Crystal & Space group & System & Functional & Remark & Result \\
\hline
(100) HfF$_4$ surface & - & reaction Hf(C2H5)* + F* + C2H6(g) → Hf(C2H5)2* + HF(g) at a top Hf atom (originally bonded to 6 F), in-plane supercell area: 1.52 nm2 & ωB97M-V//r2SCAN+rVV10 & not checked against measurements & reaction energy of the ligand uptake step 2.77 eV \\
Mo(CO)6* on Mo(321) & - & - & optB88-vdW//rev-vdW-DF2 & the same calculation in rev-vdW-DF2 missed its lab check; some starts fell apart, so it may be short-lived & surface binding energy of the adsorbate, E$_b$ (negative if bound) -4.94 eV; E$_f$ (vs. Mo(s), CH$_4$(g), H$_2$O(g), H$_2$(g)) 5.79 eV \\
Al$_3$Pt$_2$ & P$\bar{3}$m1 & off-center C on the Al site, Wyckoff position 1a of Al & PBEsol + defect scattering theory & not checked against measurements & isotropic average of the dilute-limit defect resistivity per at.% 14.2 μΩ cm per at.% \\
a-In–Ga–Zn–O with cation ratio In:Ga:Zn = 3:1:1 & - & In atom (bonded to 6 O; 3.36 Å from the defect) at interstitial H (charge -1; as H on metal; nearest metals In at 1.8 Å, In at 2.2 Å, Ga at 2.6 Å, In at 2.8 Å and In at 3.4 Å) & LAK on r2SCAN geometries & such values missed their lab check, which had only other elements; a learned potential made the glass; usually not the lowest form at this charge; includes a lasting rearrangement of the glass & indium-115 quadrupolar coupling C_Q 174 MHz \\
hydroxyl-terminated wurtzite ZnO(0001) with bridging OH at a surface density of 5.6 nm⁻² & - & C atom (in CH3; bonded to 3 H, and to Zn of the surface) of reacted GaMe3 (split into C2H6Ga (on O) and CH3 (on Zn)), surface coverage 0.92 nm⁻² & PBEsol ΔSCF on r2SCAN+rVV10 geometries & not checked against measurements; the slab has an unscreened polarization field; other products may be lower & C 1s BE shift relative to C coordinated to 3 H and one Ga in trimethylgallium (TMG) vapor -3.01 eV \\
low-density a-InGaZnO$_4$ model with ρ = 5.24 g·cm⁻³ & - & Ga atom (bonded to 5 O; 2.76 Å from the defect) at interstitial H (charge -1; as a hydroxyl; nearest metals In at 2.6 Å, In at 2.6 Å, Ga at 2.7 Å, Ga at 2.8 Å and In at 2.8 Å) & r²SCAN & such values missed their lab check; a learned potential made the glass; metals trap two of the electrons, and in HSE06 such forms are almost never as stable as charge +1 & nuclear quadrupole coupling constant C_Q of ⁷¹Ga 16.9 MHz; quadrupolar asymmetry parameter η$_Q$ 0.08 \\
bare (0001) face of ruthenium & - & reaction RuCpEt(CO)2 → Ru(C5H5)Et(CO)* + CO* (RuCpEt(CO)2 = dicarbonyl(cyclopentadienyl)(ethyl)ruthenium) at a full inhibitor layer of acetylacetone (enol) (bound by Hacac → C5H7O2* + ½ H2; 2.5 per nm²), surface cell area 1.57 nm², p = 10 Pa & transition-state theory on r2SCAN+rVV10 & not checked against measurements; from a constrained structure, not a true saddle; the inhibitors move aside, over an unknown barrier; with estimated vibrations & log10 of the first-order pre-exponential factor for reaction of the adsorbed species in s⁻¹ at 250 °C 11.1; log10 of the rate constant from the adsorbed state in s⁻¹ at 250 °C -5.0 \\
solid Ru(C6H5O)(C5H5) (C6H5O has SMILES [O-]C=C1C=CC=C1) & - & molecular crystal, space group P212121, 4 formula units per primitive cell, hypothetical packing copied from the Fe analogue & rev-vdW-DF2 & this method missed its lab check on differences between like compounds; probably too high, as the crystal has no thermal expansion or disorder & ΔS$_{sub}$(298 K, 1 bar) 210 J/(mol K) \\
SiOCH model surface of methylated a-SiO$_2$ (2.8 Si-CH$_3$/nm², 1.4 OH/nm²) & - & tris(tert-butoxy)(hydroxy)silane adsorbed, 1.45 nm² periodic slab model & r2SCAN+rVV10 & not checked against measurements; one patch of a glass that a learned potential made; the slab may have a lower form & E$_{ads}$ of the molecule (negative = bound) -1.09 eV \\
SiBrCl$_2$_ad → SiBrCl_ad + Cl_ad on TiSi$_2$(021) (C49 phase, Si termination, axes b > c > a) & - & - & harmonic transition-state theory on r2SCAN+rVV10//rev-vdW-DF2 & the same calculation in rev-vdW-DF2 missed its lab check on barriers; the saddle has no imaginary mode on a rigid slab; the barrier may be too low, as DFT didn't follow the whole path & decadic logarithm of the forward rate coefficient in s⁻¹ at 200 °C 6.3; decadic logarithm of the forward rate coefficient in s⁻¹ at 300 °C 7.3; decadic logarithm of the forward rate coefficient in s⁻¹ at 400 °C 8.1; log₁₀(k_−1/s⁻¹), reverse step, per site with θ = 1 for each reacting adsorbate, T = 300 °C 1.4 \\
free-standing ZrO$_2$ slab (parent phase: polar orthorhombic Pca21, orientation: (011), cation layers: 8) & - & polar axis c, in-plane lattice relaxed, with areas as cut, with 1 × (OH⁻ added on the positive face and H⁺ added on the negative face) per 38 Å² cell & r2SCAN+rVV10 & not checked against measurements & ECN of cation layer 1 from the P+ surface 5.6; ECN of cation layer 2 from the P+ surface 6.5; ECN of cation layer 3 from the P+ surface 6.8; ECN of cation layer 4 from the P+ surface 6.7; ECN of cation layer 5 from the P+ surface 6.7; ECN of cation layer 6 from the P+ surface 6.7 \\
2-atom Rh cluster on the hydroxylated α-Al$_2$O$_3$(0001) surface (bridging OH density 15.3 nm⁻²) & - & unreacted with the surface & r2SCAN+rVV10 & this method missed its lab check & energy of the heaped or upright form less the flat-lying form -0.15 eV \\
CoCp2 adsorbed on β-Si3N4(0001) with 6.0 F and 6.0 NH per nm² & - & molecular adsorbate, areal density 0.67 nm⁻² & rev-vdW-DF2//r2SCAN+rVV10 & not checked against measurements & adsorption energy, negative when adsorption is favourable -0.41 eV \\
silicon (Si) & - & substitutional Cd impurity, charge 0, spin 1, about C3v symmetry, nucleus: Si with 4 Si at 2.35 to 2.36 Å, 3.71 Å from the atom with the most spin, mean of 3 alike & HSE & the ground state is unsure & spin-up minus spin-down electron count in the atom's Voronoi cell 0.023 electrons; net s-electron spin within the atom's projector augmented-wave sphere 0.001 electrons; integrated p spin density inside the atomic PAW sphere 0.010 electrons; d-projected spin magnetization within the atom's PAW sphere 0.001 electrons \\
gas-phase ion-pair formation e⁻ + Hf(OEt)4 → Hf(OEt)3⁺ + OEt⁻ + e⁻ & - & - & r2SCAN-D4//ωB97X-D3(BJ) & not checked against measurements & 0 K thermochemical limit for the reaction 9.16 eV \\
gaseous FeS2 & - & name: iron disulfide & ωB97X-D3(BJ) & a ground state's spin is unsure & mode 1 harmonic frequency (4 modes sorted low to high) 64 cm-1; mode 2 harmonic frequency (4 modes sorted low to high) 66 cm-1; mode 3 harmonic frequency (4 modes sorted low to high) 320 cm-1; mode 4 harmonic frequency (4 modes sorted low to high) 470 cm-1 \\
amorphous In-Ga-Zn oxide (In:Ga:Zn = 2:1:2) & - & In atom (neighbours O at 2.05, 2.11, 2.16 and 2.19 Å; H at 1.87 Å; nearest metal Zn at 3.07 Å; 1.87 Å from the defect) at an O vacancy holding two H (charge 0; as two H on metals; the missing O was bonded to 3 In and 1 Ga; nearest metals Ga at 1.9 Å, In at 2.3 Å, In at 2.6 Å, In at 2.6 Å and Ga at 3.3 Å) & r²SCAN & not checked against measurements; a learned potential made the glass; with the core hole its sign may differ & initial-state In 1s core-level binding energy shift relative to the In average in the defect-free film 0.06 eV; initial-state chemical shift of the In 1s XPS binding energy from the same atom's defect-free value -0.22 eV \\
extra H atom at an interstitial site near the amorphous HfO$_2$/amorphous Al$_2$O$_3$ interface & - & 1.4 Å from interface 2 in a-Al$_2$O$_3$, bonded to 1 O for q = +1 and to 2 Hf for q = -1 & HSE & one site in one model & total spin moment in charge state +1 0.00 μ_B; shortest bond distance from the H atom, to a neighbouring O, charge state +1 0.965 Å; intrinsic atomic orbital (IAO) partial charge of H in charge state +1 0.40 e \\
H diffusion along the Σ11 (113)[1-10] symmetric tilt grain boundary in fcc Rh & - & - & GGA-PBEsol & the same calculation in r2SCAN missed its lab check & ΔE$_{sub}$ of H relative to the most stable H state there 1.51 eV; ΔE(H_i) relative to the most stable H state there 0.00 eV \\
MoSi$_2$(110) surface step SiHF$_3$(a) → SiF$_3$(a) + H(a) (tetragonal phase, Mo/Si-terminated) & - & - & harmonic transition-state theory on RPBE//rev-vdW-DF2 & it probably has a faster way to split; DFT didn't follow the whole path; an earlier saddle may be higher & decadic logarithm of the forward rate coefficient in s⁻¹ at 200 °C 1.8; decadic logarithm of the forward rate coefficient in s⁻¹ at 300 °C 3.8; decadic logarithm of the forward rate coefficient in s⁻¹ at 400 °C 5.1; log₁₀(k_−1/s⁻¹), reverse step, per site with θ = 1 for each reacting adsorbate, T = 300 °C 1.9; log10 of the reactive sticking coefficient at 300 °C -8.0 \\
scandium trialuminide (Al$_3$Sc) & Pm$\bar{3}$m & H interstitial, additional low-lying site, H in 6-fold Al coordination, offset by 2.04 Å from the nearest unrelaxed Al position & r²SCAN & not checked against measurements & ZPE-uncorrected site energy measured from the r2SCAN-preferred hydrogen site (coordination of 2 Al and 2 Sc) 0.31 eV \\
tantalum (Ta) & Im$\bar{3}$m & free-standing (110) nanofilm (thickness 1.17 nm), 5 atomic layers thick, top surface covered by an ordered oxygen overlayer at 6.5 atoms nm⁻², T = 300 K, current ∥ [001] & PBEsol + non-self-consistent spin-orbit coupling on rescaled r2SCAN geometries & not checked against measurements & width-normalized ballistic conductance at ΔE$_F$ = -0.2 eV 20.6 G₀/nm; width-normalized ballistic conductance at ΔE$_F$ = -0.1 eV 21.0 G₀/nm; width-normalized ballistic conductance at ΔE$_F$ = +0.1 eV 20.3 G₀/nm; width-normalized ballistic conductance at ΔE$_F$ = +0.2 eV 18.7 G₀/nm \\
reaction Ir(acac)(CO)2* + H* → Ir(CO)2* + Hacac* on Ir(211) & - & Hacac: acetylacetone (enol), acac: acetylacetonate & harmonic transition-state theory on rev-vdW-DF2 & this method missed its lab check on barriers & log10 of the site-normalized forward rate constant in s⁻¹ at unit coverages, 200 °C -6.4; log10 of the site-normalized forward rate constant in s⁻¹ at unit coverages, 300 °C -2.9; log10 of the site-normalized forward rate constant in s⁻¹ at unit coverages, 400 °C -0.5; log₁₀(k_−1/s⁻¹), reverse step, per site with θ = 1 for each reacting adsorbate, T = 300 °C -2.3 \\
TiBr$_4$ + SiCl$_4$ → TiBr$_3$Cl + SiBrCl$_3$ (gas-phase ligand exchange) & - & - & ωB97X-D3(BJ) & - & length of the newly formed Ti–Cl bond in the first product 2.15 Å; Mayer bond order of the new Ti-Cl bond in the first product 1.23; Hirshfeld partial charge on the Ti atom of the first product 0.33 e; length of the newly formed Si–Br bond in the second product 2.18 Å; second-product Mayer bond order for the newly created Si–Br bond 1.25; Hirshfeld partial charge q(Si) in the second product 0.32 e \\